compound; system; functional; remark; EB(Cl 2p3/2) (adsorbate-free surface E_vac = 0, calibrated to one experimental line) [eV]
amorphous HfO₂ with 6.7 OH groups/nm²; Cl atom (bonded to Al, and to Hf of the surface) of intact adsorbed AlMeCl2, 0.84 nm⁻² coverage; HSE06 ΔSCF on r2SCAN+rVV10 geometries; "its lab check passed, but had no case like this; one small patch, and a learned potential made the glass; partly dissociated, with a bond stretched by over 18%"; 202.51
GaN(10-10), with one OH on each top Ga and one H on each top N; "Cl atom (bonded to Ga of the surface; accepting an H bond from O) of reacted SiMe3Cl (split into C3H10OSi (with OH from the slab, with no bond to the surface) and Cl (on Ga)), coverage 1.01 per nm²"; PBEsol ΔSCF on r2SCAN+rVV10 geometries; "its lab check passed, but had no case like this; other products may be lower"; 203.87
bare α-Al₂O₃ (0001) substrate; "Cl atom (in Cl3Si; bonded to Si) of the adsorbed product of the step SiCl3* → SiCl2* + Cl* (earlier: Si2Cl6 dissociates at its bond to SiCl3; SiCl3 = trichlorosilyl), 0.73 nm⁻² coverage"; PBEsol ΔSCF on r2SCAN+rVV10 geometries; "its lab check passed, but had no case like this; the product may have lower forms"; 204.12
unpassivated Si(111) surface in the 2×2 adatom–rest-atom structure; "Cl atom (in Cl3Si; bonded to Si; one of 3 alike) of reacted SiCl4 (split into Cl3Si (on Si) and Cl (on Si)), 0.65 nm⁻² coverage"; HSE06 ΔSCF on r2SCAN+rVV10 geometries; "its lab check passed, but had no case like this; the real surface's full reconstruction is left out; other products may be lower"; 204.58
clean (10-10)-oriented AlN surface; "Cl atom (in Cl4Si2; bonded to Si, and to Al of the surface; one of 2 alike) of reacted Si2Cl6 (split into Cl4Si2 (on Al and N) and 2 × Cl (on Al)), 1.08 nm⁻² coverage"; PBEsol ΔSCF on r2SCAN+rVV10 geometries; "its lab check passed, but had no case like this; other products may be lower"; 205.48